Simulation summary

According to DFT (r2SCAN), cubic CuIrPdTi (F-43m, No. 216) has a 3d orbital population per Ti atom (occupied states) of 2.7, a normalized first moment of the occupied Ti 3d projected density of states about E<sub>F</sub> of -2.93 eV, a 5d orbital population per Ir atom (occupied states) of 8.1, a normalized first moment of the occupied Ir 5d projected density of states about E<sub>F</sub> of -3.13 eV, a 4d orbital population per Pd atom (occupied states) of 9.2 and a normalized first moment of the occupied Pd 4d projected density of states about E<sub>F</sub> of -3.96 eV. According to DFT (r2SCAN), InSbI4 (C2/m) has a r2SCAN-calculated gap in the absence of spin-orbit effects of 0.92 eV.